Rb4Al3InBi4H4 in P3m1, trigonal | LAK (remark: doubtful: it includes the strain energy of another functional's geometry) | mixing enthalpy with respect to P3m1 RbInBiH and P3m1 RbAlBiH: 2.407 meV atom⁻¹